Simulation summary

harmonic transition-state theory on r2SCAN+rVV10//rev-vdW-DF2 predicts that formation of cyclo[C(O)CH2CHCHCHCHCH2CH]* and H* from cyclo[CH(O)CH2CHCHCHCHCH2CH]* on the Cu(111) facet (remark: the same calculation in rev-vdW-DF2 missed its lab check on barriers) has a log10 of the forward rate constant in s⁻¹ (200 °C) of 6.5, a log10 of the forward rate constant in s⁻¹ (300 °C) of 7.9, a log10 of the forward rate constant in s⁻¹ (400 °C) of 8.8 and a log10 of the backward rate constant in s⁻¹ (300 °C, per site at unit coverages) of 2.1.
transition-state theory on rev-vdW-DF2//r2SCAN+rVV10 predicts that the reaction Hf(NMe2)4 → C8H23HfN4* + H* (by C-H scission; Hf(NMe2)4 = tetrakis(dimethylamido)hafnium) at a full inhibitor layer of 1-hexyne (bound by BuCCH → C6H9* + ½ H2; 5.4 per nm²), less one molecule per cell, on bare W(110) (1.48 nm² cell, gas at 10 Pa) (remark: not checked against measurements; with estimated vibrations) has a Arrhenius activation energy of the reaction from the adsorbed state (250 °C) of 1.64 eV, a log10 of the rate constant of the reaction from the adsorbed state in s⁻¹ (250 °C) of -7.2 and a log10 of the reaction probability per collision (250 °C) of -22.9.
LAK on r2SCAN geometries gives an In atom (neighbours O at 2.10, 2.12, 2.16, 2.18 and 2.26 Å; nearest metal Zn at 2.88 Å; 2.52 Å from the defect) at an O vacancy (charge +1; the missing O was bonded to 3 In; nearest metals In at 2.1 Å, In at 2.3 Å, In at 2.5 Å, Ga at 3.2 Å and Zn at 3.6 Å) in low-density a-InGaZnO4 (ρ = 4.75 g/cm³) (remark: not checked against measurements; a learned potential made the glass; it may ionize in a larger cell; the isotropic part lacks core polarization; this form is never the stable one in HSE06) an isotropic ¹¹⁵In hyperfine coupling of 615 MHz, a principal ¹¹⁵In hyperfine value (smallest in size) of 607 MHz, a principal ¹¹⁵In hyperfine value (middle in size) of 608 MHz and a principal ¹¹⁵In hyperfine value (largest in size) of 630 MHz.
PBE0-D3(BJ)//ωB97X-D3(BJ) gives the gas-phase electron-impact dissociative ionization e + CoF2 → CoF⁺ + F + 2e (remark: not checked against measurements) a thermochemical threshold energy at 0 K of 13.92 eV.
harmonic transition-state theory on RPBE//rev-vdW-DF2 gives the reaction cyclo[CH(SiH3)CHCHCHCH]* → cyclo[CH(SiH2)CHCHCHCH]* + H* on Si-terminated MnP-type RhSi(011) (axes b < a < c) (remark: a pose with a barely broken bond is lower; the barrier may be too low, as DFT didn't follow the whole path; it probably has a faster way to split) a log10 of the forward rate constant in s⁻¹ (200 °C) of 11.8, a log10 of the forward rate constant in s⁻¹ (300 °C) of 12.1 and a log10 of the forward rate constant in s⁻¹ (400 °C) of 12.3.
ωB97M-V//ωB97X-D3(BJ) predicts that the gas-phase dissociative electron attachment e⁻ + iPrNH2 → (CH3)2CNH2 + H⁻ (parent molecule: isopropylamine) (remark: not checked against measurements) has a thermochemical threshold energy at 0 K of 3.03 eV.
ωB97M-V//PBE0-D3(BJ) predicts that the gas-phase reaction InMe2(NEt2) → InMe2 + NEt2 (remark: not checked against measurements) has a bond dissociation enthalpy at 298 K of 259.5 kJ/mol, a Gibbs energy of reaction at 298 K and 1 bar of 203 kJ/mol, a Gibbs energy of reaction at 500 K and 1 bar of 163 kJ/mol and a Gibbs energy of reaction at 700 K and 1 bar of 123 kJ/mol.
LC-ωPBE-D3(BJ)/SMD//B3LYP-D4 gives the aqueous cleavage of the Sn-O bond of Sn(CH3)(OH)2-OSn(OH)2CH3 (a cluster model of a tin-oxo resist) by HF2⁻ (+3 explicit H₂O, c(etchant) = 1 mol/L, metal first coordinates the entering group, alternative to the most favorable path found) (remark: this method missed its lab check; the metal has fewer neighbors than in many solids, so may react far more easily than its film; the metal may hold too few waters; ωB97M-V's barriers on metals are below measured ones; forms with a further bridge, which can be much lower, were left out) a Gibbs energy barrier at 25 °C (largest rise from the reactants or any minimum reached first) of 36.4 kJ/mol.